First-principles data

r2SCAN+rVV10 gives Ba3TeSe2 in P-3m1 a barium phonon band centre of 85 cm^-1, a tellurium phonon band centre of 87 cm^-1 and a selenium phonon band centre of 106 cm^-1.